Computed values

| Formula | Space group | Functional | Remark | Heat of formation [eV atom⁻¹] |
|---|---|---|---|---|
| Y4O4TeSe | Cmmm, orthorhombic | PBEsol | - | -3.11 |
| Bi2InSbTe6 | Pm, monoclinic | r2SCAN+D3(BJ) | - | -0.26 |
| Ti2CN | R-3m, rhombohedral | LDA | doubtful: it includes the strain energy of another functional's geometry | -1.63 |
| CdHg3SeSTe2 | Cm, monoclinic | MACE-MPA-0 (machine-learned potential) | - | -0.26 |